DFT results

PBE+U run on sigma-dinickel diphosphate finished: magnetic moment per atom = 0.0 Bohr magnetons per atom
PBE run on MoOs2Al in Fm-3m finished: near-Fermi-level density of states (DOS, window half-width ≈ 0.2 eV) = 0.615 states/eV per atom, average electron speed at the Fermi level = 3.545 10⁵ m/s, modulus of rigidity (Hill average) = 116.5 GPa, aggregate Young's modulus Y (VRH) = 307.2 GPa, C11 = 399.4 GPa, C12 = 223.8 GPa